At the SevenNet-0 (machine-learned potential) level, rhombohedral In2Al2As3Bi in No. 160 shows a bulk modulus K of 47 GPa.
At the MACE-MPA-0 (machine-learned potential) level, tetragonal Ag4TiS4 in No. 121 shows a bulk modulus K of 40 GPa.